First-principles data

zinc blende GeSi, Ru_Si, ordered model, neutral
functional: r²SCAN
distance between Ru and its 4 nearest Ge neighbours: 2.38 Å
Ru–Ge bond-stretching stiffness for each of the 4 Ge atoms closest to Ru: 9.9 eV/Å²